Computed values

| crystal | system | theory | remark | result |
|---|---|---|---|---|
| isolated Ni⁰–Br⁰ atom pair | lowest electronic state found, classical scattering by the repulsive part of the potential, by centre-of-mass energy | scalar-relativistic Hartree-Fock | not checked against measurements | transport cross section at 100 eV 3.72 Å²; transport cross section at 300 eV 2.34 Å²; transport cross section at 1000 eV 1.30 Å²; transport cross section at 3000 eV 0.662 Å² |
| the reaction MoO(OH)Cl2* → MoO(OH)Cl* + Cl* on Mo/N-terminated β-Mo2N(001) | - | r2SCAN+rVV10//rev-vdW-DF2 | this method puts whole depositions too far uphill | reaction energy E_rxn, non-interacting separate adsorbates 0.13 eV |